Computed values

compound	symmetry	system	functional	remark	result
cubic Mo	Im-3m, #229	brittle cleavage along a (100) sheet of P solutes occupying Mo lattice sites, Γ_P = 2.52 nm⁻² (1 per 4 primitive 2D cells), cell charge q = 0, cleaved between atomic planes spaced by 1.58 Å	r²SCAN	not checked against measurements; r2SCAN probably overstates the clean faces' magnetism	ideal work of separation to form two relaxed surfaces 5.90 J/m2
cubic CdTe	F-43m, #216	cleavage fracture on (100) planes, cleaved with a step, in-plane cell dimensions 6.55 × 6.55 Å	PBEsol on rescaled r²SCAN geometries	not checked against measurements; may be of another magnetic state; the clean faces are a reconstruction, which may need heat to form; may depend on the slab's thickness	relaxed work of separation W_sep for the lowest-energy structure found with r2SCAN (both surfaces combined) 0.705 J/m2